formula & case & theory & remark & result \\
\hline
a-In–Ga–Zn–O with cation ratio In:Ga:Zn = 1:3:2 & 24 Zn atoms, undefected host, quenched structure no. 8 & DFT (r2SCAN) & such values missed their lab check; a learned potential made the glass & mean size of the quadrupole coupling C_Q of ⁶⁷Zn (over all) 20.5 MHz; mean size of the quadrupole coupling C_Q of ⁶⁷Zn (over the 19 bonded to 4 O) 18.5 MHz; mean size of the quadrupole coupling C_Q of ⁶⁷Zn (over the 3 bonded to 5 O) 15.8 MHz \\
C on N's site with added H near the interface of Al2O3 on GaN(0001) & 6.1 Å into the GaN from interface 2, the N face, (000-1), of GaN against Al2O3 & hybrid DFT (HSE06) & one site in one model; the passivant doesn't stay bonded at the defect; this method missed its lab check & isotropic C-13 hyperfine coupling of the atom with the most spin (charge state +1) 34.6 MHz \\
MgSiO3 in the amorphous state & reaction Mg-O + H2 → Mg-H + H-O of one molecule with one Mg-O bond, one Mg–O bond (2.01 Å, chosen for a low saddle-point energy), Mg under attack 4-fold coordinated by O, leaving O shared by 1 Si and 3 Mg at 88°, 91° and 122° to the bond & rev-vdW-DF2 on r2SCAN+rVV10 geometries & barely checked against measurements; a learned potential made the glass; other bonds change too; probably about 0.2 eV too low, to judge by coupled cluster on molecules; the search is unsure in glasses with a metal; includes a lasting rearrangement of the glass; a higher saddle may lie on the way & transition-state energy (relative to the free gas and the empty glass) 1.31 eV \\
O dangling bond (backed by one Si) with F in place of the O near the interface of SiO2 on Si0.75Ge0.25(001) strained to Si & in the amorphous SiO2, 5.4 Å away from interface 1 & hybrid DFT (HSE06) & one site in one model; not checked against measurements & passivation reaction energy (negative if exothermic) exchanging atoms with F2 molecules and O2 molecules (Fermi level at mid-gap of Si0.75Ge0.25) -2.98 eV \\
cubic BAs & Si_B–V_B complex, charge -2, atom: As with 2 B at 2.08 Å and 1 Si at 2.26 Å, 1.8 Å from the defect & PBEsol ΔSCF on r2SCAN geometries & such values missed their lab check; one k-point can split like atoms by about 0.3 eV & core-level As 3d binding-energy shift (relative to the perfect crystal) -1.70 eV \\
a-In–Ga–Zn–O with cation ratio In:Ga:Zn = 1:1:2 & Zn atom (bonded to 4 O at 1.91 to 2.06 Å) (the lower in coupling of 2 such), undefected host, quenched structure no. 7 & HSE06 on r2SCAN geometries & such values missed their lab check; a learned potential made the glass; the sign means little, as η is near 1 & quadrupole coupling C_Q of ⁶⁷Zn 20.1 MHz \\
bare (001) surface of monoclinic HfO2 & surface O atom (bonded to O and 2 Hf; level with the adsorbate-free surface's top heavy atom; one of 2 alike) beside reacted F2 (split into 2 × F (on Hf)), adsorbate coverage of 0.95 per nm² & PBEsol ΔSCF on r2SCAN+rVV10 geometries & its lab check passed, but had no case like this; the surface is metastable, as it has a lower form; other products may be lower; less sure, as electrons probably drifted into a level that the hole pulls down & core-level O 1s binding energy (from the vacuum level of the adsorbate-free surface, calibrated to one measured line) 537.88 eV; core-level O 1s binding-energy shift (relative to the substrate's own line) 1.70 eV \\
HNMe2 adsorbed on fluorinated wurtzite ZnO(0001), with 5.6 bridging F per nm² & coverage 0.92 per nm², intact & r2SCAN+rVV10 & the slab has an unscreened polarization field; a bond of the surface opens & deformation energy of the surface 0.82 eV; deformation energy of the adsorbate 0.04 eV; interaction energy of the deformed adsorbate and surface -2.54 eV; nonlocal dispersion term of the adsorption energy -0.29 eV \\
cubic BN (F-43m) with Zn on 1.56% of the B sites (1.3×10²¹ cm⁻³) & periodic array of neutral dopants, at the undoped r2SCAN lattice, no spin-orbit coupling & TASK on r2SCAN geometries & not checked against measurements; its carriers are neither clearly free nor bound & shift of the conduction band edge on doping (aligned at the host's cores) 0.063 eV; spectral weight kept by the conduction band edge 98 %; share of the conduction band edge on Zn 2.3 %; spin splitting of the conduction band edge (minority minus majority) 0.003 eV \\
a-In–Ga–Zn–O with cation ratio In:Ga:Zn = 2:3:1 & O atom (bonded to 1 In and 3 Ga; to 1 In and 2 Ga without the defect; 3.53 Å from the defect) at an O vacancy holding two H (charge +2; as one H on metal and a hydroxyl; the missing O was bonded to 1 In and 2 Ga; nearest metals Ga at 1.9 Å, In at 1.9 Å, Ga at 3.1 Å, Ga at 3.2 Å and Ga at 3.6 Å) & DFT (r2SCAN) & not checked against measurements; a learned potential made the glass; includes a lasting rearrangement of the glass; without the cell's charged background, about 0.2 eV higher per unit of positive charge; with the core hole its sign may differ & initial-state O 1s binding-energy shift (relative to its element's mean in the defect-free film) 0.24 eV; initial-state O 1s binding-energy shift (relative to the same atom without the defect) 0.28 eV \\
α-cristobalite SiO2(101) with 4.9 single silanols per nm² & band of the umbrella of CH3 bonded to Si (3 modes per cell) at the reacting site before the step O-SiMe3* + ZrCp(NMe2)3 → O-Zr(C5H5)(NMe2)2* + SiMe3(NMe2) (earlier: SiMe3(NMe2) binds at O-H and loses NMe2 as HNMe2), 1.6 nm² cell & rev-vdW-DF2 & such values missed their lab check in r2SCAN+rVV10 & harmonic wavenumber (intensity-weighted mean) 1243 cm-1 \\
gas-phase reaction of HfI4 with CH3CH(CH3)OH to form Hf(CH3CH(CH3)O)I3 by proton transfer and HI elimination & - & PBE0-D3(BJ)//ωB97X-D3(BJ) & the same calculation in ωB97M-V missed its lab check on activation energies & activation enthalpy at 298 K (from separated reactants, singlet path) -7.7 kJ/mol \\